- 3C-SiC, Rh dopant on a Si site (Rh(Si)), net spin 0 μB at charge +1 and 1 μB at charge 0: HISS (remark: such values missed their lab check) luminescence band width at 0 K for capture of a hole by the defect with charge 0 0.37 eV
- diamond cubic Si (space group Fd-3m), Au on Si's site next to Sn on Si's site, net spin 1 μB at charge 0 and 0 μB at charge -1: HISS (remark: such values missed their lab check) emission bandwidth at 0 K for electron capture by a center of charge 0 0.11 eV, luminescence band width at 0 K for capture of a hole by the defect with charge -1 0.11 eV
- α-Al₂O₃ (space group R3̄c), Ni dopant on an Al site (Ni(Al)), net spin 2 μB at charge -1 and 1 μB at charge -2: HISS (remark: such values missed their lab check) luminescence band width at 0 K for capture of a hole by the defect with charge -2 0.70 eV